Formula & Symmetry & Theory & Remark & Heat of formation [eV atom⁻¹] \\
\hline
Zr$_{5}$Al$_{2}$Ge$_{3}$ & R$\bar{3}$m & PET-OMat-S (machine-learned potential) & - & -0.44 \\
CaNa$_{2}$I$_{4}$ & C2/m & WC & doubtful: it includes the strain energy of another functional's geometry & -1.55 \\
Zr2TiCo3Cu6 & Cmcm & GGA-PBEsol & - & -0.18 \\
La$_{2}$Te$_{2}$S & R$\bar{3}$m & RPA@r2SCAN & - & -1.77 \\
SrLaRu$_{2}$Ge$_{2}$ & P4mm & r²SCAN & - & -0.63 \\
Cu4Rh2NiAl7 & C2/m & PET-OMat-S (machine-learned potential) & - & -0.53 \\
Zr$_{3}$PbO & Cmcm & GGA-PBEsol & - & -1.24 \\
WMoNi2 & P4/mmm & RPA@r2SCAN & - & 0.09 \\